[DFT-PBEsol] LaFeSi (P4/nmm), -3% biaxial strain in the (100) plane: electronic DOS in a window of about ±0.2 eV centered on the Fermi energy = 0.882 states/eV per atom, energy difference ΔE with respect to the unstrained lattice = 15.37 meV per atom, average in-plane stress (tensile positive) = -4.546 GPa
[DFT-PBEsol] TaCu (#67), on the lattice of TaAu: electronic DOS in a window of about ±0.2 eV centered on the Fermi energy = 0.846 states/eV per atom, average Fermi velocity = 4.134 10⁵ m/s
[DFT-r2SCAN] RuNi₃Cu₄ (#115): electronic DOS in a window of about ±0.2 eV centered on the Fermi energy = 0.622 states/eV per atom, spin polarization around the Fermi energy = -42.55 %, maximum site-projected spin moment = 1.617 Bohr magnetons
[AM05] NiAs-type vanadium monosulfide: electronic DOS in a window of about ±0.2 eV centered on the Fermi energy = 0.713 states/eV per atom, average Fermi velocity = 3.799 10⁵ m/s
[DFT-PBEsol] MoWC₂ (#187): electronic DOS in a window of about ±0.2 eV centered on the Fermi energy = 0.186 states/eV per atom, average Fermi velocity = 5.229 10⁵ m/s, VRH shear modulus G = 277.6 GPa, modulus of elasticity (Hill average) = 673.4 GPa, C11 = 696.0 GPa, C12 = 231.9 GPa
[DFT-r2SCAN] CuSnBiSb (Pm): electronic DOS in a window of about ±0.2 eV centered on the Fermi energy = 0.334 states/eV per atom
[DFT (LDA)] Hg₂SnS₂Te (#156): electronic DOS in a window of about ±0.2 eV centered on the Fermi energy = 0.263 states/eV per atom
[DFT-HSE06] Sn₃Te₄ (#166): electronic DOS in a window of about ±0.2 eV centered on the Fermi energy = 0.183 states/eV per atom
[PBEsol+SOC] Ta₂Mn₄GeSi (#123): electronic DOS in a window of about ±0.2 eV centered on the Fermi energy = 0.981 states/eV per atom, maximum site-projected spin moment = 0.228 Bohr magnetons, magnitude of the largest atomic orbital magnetic moment = 0.026 Bohr magnetons
[HSE03] BaNbB₄ (#191), on the lattice of CaNbB4: electronic DOS in a window of about ±0.2 eV centered on the Fermi energy = 0.293 states/eV per atom
[TM] CaIrInSn (#36), at 2 GPa: electronic DOS in a window of about ±0.2 eV centered on the Fermi energy = 0.453 states/eV per atom
[HSE12s] Hf₂PdN (#63), +2% uniaxial strain along [100]: electronic DOS in a window of about ±0.2 eV centered on the Fermi energy = 0.517 states/eV per atom
[WC] SrEu₄Ag₅ (#123) (remark: doubtful): electronic DOS in a window of about ±0.2 eV centered on the Fermi energy = 1.145 states/eV per atom
[SOGGA11] VTi₂Si₂C₅ (#156): electronic DOS in a window of about ±0.2 eV centered on the Fermi energy = 0.525 states/eV per atom, maximum site-projected spin moment = 0.000 Bohr magnetons
[DFT-r2SCAN] CrTi3P4 (P2/m) (remark: not the ground state): electronic DOS in a window of about ±0.2 eV centered on the Fermi energy = 0.543 states/eV per atom, spin polarization around the Fermi energy = 2.46 %, maximum site-projected spin moment = 2.698 Bohr magnetons
[SCAN+rVV10] tin carbide (#115): electronic DOS in a window of about ±0.2 eV centered on the Fermi energy = 0.312 states/eV per atom
[HISS] Cu₆MgGe (#123) (remark: doubtful: it relaxed to a cell whose proportions differ from the given one's by over 8%): electronic DOS in a window of about ±0.2 eV centered on the Fermi energy = 0.213 states/eV per atom
[LDA (VWN)] ScCo₂Ga₂ (#139), on the lattice of YCo2Ga2: electronic DOS in a window of about ±0.2 eV centered on the Fermi energy = 0.642 states/eV per atom
[DFT (LDA)] Sr₂RuPbO₆ (#123): electronic DOS in a window of about ±0.2 eV centered on the Fermi energy = 0.354 states/eV per atom, spin polarization around the Fermi energy = -66.10 %, maximum site-projected spin moment = 1.200 Bohr magnetons
[DFT-PBEsol] Fe₃Au₅ (#65): electronic DOS in a window of about ±0.2 eV centered on the Fermi energy = 1.040 states/eV per atom, spin polarization around the Fermi energy = -75.51 %, maximum site-projected spin moment = 2.936 Bohr magnetons
[MS1] CeIrSn₃ (#107), on the lattice of CeIrGe3: electronic DOS in a window of about ±0.2 eV centered on the Fermi energy = 0.864 states/eV per atom, spin polarization around the Fermi energy = 63.49 %, maximum site-projected spin moment = 0.816 Bohr magnetons
[r2SCAN-L] In₂Al₂NAs₃ (#38) (remark: doubtful: the average over energy may be far from the value at the Fermi level itself, and can even change the other way): electronic DOS in a window of about ±0.2 eV centered on the Fermi energy = 0.122 states/eV per atom
[DFT-r2SCAN] FeB-type manganese monoboride: electronic DOS in a window of about ±0.2 eV centered on the Fermi energy = 0.218 states/eV per atom, spin polarization around the Fermi energy = 0.40 %, maximum site-projected spin moment = 2.174 Bohr magnetons
[rMS-RPBEl] NbRu4Al3 (Cmmm), +1.6% biaxial strain in the (100) plane: electronic DOS in a window of about ±0.2 eV centered on the Fermi energy = 0.459 states/eV per atom
[HISS] Pt7Co (Fm-3m), on the lattice of Ru7Co: electronic DOS in a window of about ±0.2 eV centered on the Fermi energy = 0.393 states/eV per atom, spin polarization around the Fermi energy = -3.33 %, maximum site-projected spin moment = 2.433 Bohr magnetons
[DFT-r2SCAN] Y₄FeRuCo₂ (#6), -0.75% biaxial strain in the (010) plane: electronic DOS in a window of about ±0.2 eV centered on the Fermi energy = 0.777 states/eV per atom, spin polarization around the Fermi energy = -37.50 %, maximum site-projected spin moment = 2.181 Bohr magnetons
[r2SCAN+SOC] Sr2Pd3ZnGe4 (P-4m2), +1% uniaxial strain along [001]: electronic DOS in a window of about ±0.2 eV centered on the Fermi energy = 0.431 states/eV per atom, energy difference ΔE with respect to the unstrained lattice = 0.528 meV per atom, σ_uniaxial (tensile > 0) = 0.676 GPa
[DFT-PBEsol] LuZnSn (#194): electronic DOS in a window of about ±0.2 eV centered on the Fermi energy = 0.416 states/eV per atom
[BEEF-vdW] Y₃Ge₇ (#65): electronic DOS in a window of about ±0.2 eV centered on the Fermi energy = 0.392 states/eV per atom
[DFT-HSE06] SrRuAl₂ (#63): electronic DOS in a window of about ±0.2 eV centered on the Fermi energy = 0.609 states/eV per atom
[AM05] Ni₂AgCu₅ (#25), -3% uniaxial strain along [100]: electronic DOS in a window of about ±0.2 eV centered on the Fermi energy = 0.510 states/eV per atom
[DFT-PBEsol] Sr₂Ti₂As₂OF₂ (#139), on the lattice of Sr2Ti2Sb2OF2: electronic DOS in a window of about ±0.2 eV centered on the Fermi energy = 0.420 states/eV per atom